First-principles data

| Formula | Space group | Case | Functional | Maximum distance from As to its first-shell neighbors [Å] | Change in cell volume [%] |
|---|---|---|---|---|---|
| monoclinic Nb2AsP | Pc | at 3 GPa | PBE | 2.597 | -1.645 |